crystal	system	method	remark	result
amorphous In-Ga-Zn-O (In:Ga:Zn = 4:1:1)	O atom (bonded to 4 In; 3.37 Å from the defect) at an O vacancy with one H 2.9 Å away (charge -1; as H on metal; the missing O was bonded to 3 In and 1 Zn; the metals nearest to the vacant site are In at 1.9 Å, In at 2.1 Å, Zn at 2.2 Å, In at 2.2 Å and In at 3.6 Å)	r2SCAN	such values missed their lab check; a learned potential made the glass; it may ionize in a larger cell; metals trap two of the electrons, and in HSE06 such forms are almost never as stable as charge +1	quadrupole coupling C_Q of ¹⁷O -2.99 MHz; field-gradient asymmetry η 0.26
amorphous In-Ga-Zn-O (In:Ga:Zn = 2:3:1)	O atom (bonded to 2 In and 1 Ga; 2.31 Å from the defect) at an O vacancy with one H 2.5 Å away (charge -1; as H on metal; the missing O was bonded to 2 In, 1 Ga and 1 Zn; the metals nearest to the vacant site are In at 1.6 Å, Ga at 1.7 Å, Zn at 2.3 Å, In at 2.6 Å and In at 3.5 Å)	HSE06 on r2SCAN geometries	such values missed their lab check; a learned potential made the glass; metals trap two of the electrons, and in HSE06 such forms are almost never as stable as charge +1	quadrupole coupling C_Q of ¹⁷O 5.31 MHz
amorphous In-Ga-Zn oxide (In:Ga:Zn = 5:1:6)	O atom (bonded to 2 In and 2 Zn at 2.05 to 2.24 Å), defect-free, quenched sample 7	HSE06 on r2SCAN geometries	such values missed their lab check; a learned potential made the glass	quadrupole coupling C_Q of ¹⁷O 5.01 MHz
amorphous In-Ga-Zn-O (In:Ga:Zn = 1:2:1)	O atom (bonded to 2 In and 2 Ga; 3.48 Å from the defect) at interstitial H (charge -1; as a hydroxyl; nearest metals Ga at 2.5 Å, Ga at 2.5 Å, Ga at 2.8 Å, In at 2.8 Å and In at 3.0 Å)	LAK on r2SCAN geometries	such values missed their lab check; a learned potential made the glass; it may ionize in a larger cell; metals trap two of the electrons, and in HSE06 such forms are almost never as stable as charge +1; includes a lasting rearrangement of the glass	quadrupole coupling C_Q of ¹⁷O 1.04 MHz
amorphous In-Ga-Zn-O (In:Ga:Zn = 3:1:2)	O atom (bonded to 1 In, 1 Ga and 1 Zn; to 1 In, 1 Ga and 2 Zn without the defect; 2.60 Å from the defect) at an O vacancy (charge 0; the missing O was bonded to 3 In; nearest metals In at 1.9 Å, In at 1.9 Å, In at 2.3 Å, Zn at 3.5 Å and Zn at 3.5 Å)	r2SCAN	such values missed their lab check; a learned potential made the glass	quadrupole coupling C_Q of ¹⁷O 5.09 MHz; field-gradient asymmetry η 0.69
amorphous In-Zn oxide (In:Zn = 1:5)	O atom (bonded to 4 Zn; 2.73 Å from the defect) at an O vacancy holding two H (charge 0; as two H on metals; the missing O was bonded to 4 Zn; nearest metals Zn at 1.7 Å, Zn at 2.0 Å, Zn at 2.1 Å, Zn at 2.6 Å and In at 3.1 Å)	r2SCAN	such values missed their lab check; a learned potential made the glass	quadrupole coupling C_Q of ¹⁷O 4.43 MHz; field-gradient asymmetry η 0.20
amorphous In-Ga-Zn-O (In:Ga:Zn = 3:2:1)	O atom (bonded to 3 In and 1 Ga; 3.96 Å from the defect) at interstitial H (charge +1; as a hydroxyl; nearest metals Zn at 2.3 Å, Ga at 2.4 Å, In at 2.6 Å, Ga at 3.0 Å and In at 3.0 Å)	HSE06 on r2SCAN geometries	such values missed their lab check; a learned potential made the glass	quadrupole coupling C_Q of ¹⁷O 2.73 MHz
gallium zinc oxide (amorphous, 5 Ga per 1 Zn)	O atom (bonded to 3 Ga; to 4 Ga without the defect; 3.02 Å from the defect) at an O vacancy (charge 0; the missing O was bonded to 3 Ga and 1 Zn; nearest metals Ga at 1.4 Å, Ga at 1.8 Å, Zn at 2.6 Å, Ga at 2.8 Å and Ga at 3.5 Å)	HSE06 on r2SCAN geometries	such values missed their lab check; a learned potential made the glass; includes a lasting rearrangement of the glass	quadrupole coupling C_Q of ¹⁷O 5.91 MHz